Crystal; Space group; Functional; DOS within ~0.2 eV of E_F [states/eV per atom]
BiSbO2Te2; Cmmm, #65; DFT (PBE); 0.363
Na2Ba3Sr3; R3m; DFT (PBE); 1.401